DFT-r2SCAN run on Ba₂HgSbBi (space group Cmc2₁, #36) finished: lattice parameter a = 4.988 Å, unit-cell parameter b = 18.69 Å, cell length c = 8.402 Å, calculated density = 6.834 g cm⁻³, mean nearest-neighbour distance = 3.215 Å, minimum nearest-neighbour distance = 3.003 Å
DFT-HSE06 run on BiTaO₄ (space group P1̄, #2), Lu_Bi (site 2 of 2), 1 in 4 finished: lattice parameter a = 5.486 Å, unit-cell parameter b = 7.730 Å, cell length c = 7.694 Å, average bond length at the dopant site (7 nearest neighbors) = 2.331 Å, relative change in volume per atom = -2.889 %